Simulation summary

Formula; Symmetry; System; Functional; Remark; Result
MnNiCl4; -; sheet, on the lattice of CdNiCl4; HSE06; -; net spin moment 1.2 μB per atom
BC2P; P2221; -2.4% uniaxial strain along [100]; SevenNet-0 (machine-learned potential); doubtful: it relaxed to a cell whose proportions differ from the given one's by over 8%; volume 8 Å³ per atom